formula & symmetry & case & theory & density of states within about 0.2 eV of the Fermi level [states/eV per atom] \\
\hline
LaPdGeN & P4/nmm, no. 129 & - & rev-vdW-DF2 & 0.404 \\
InAl2NAs2 & Cm & at 4 GPa & DFT (r2SCAN) & 0.042 \\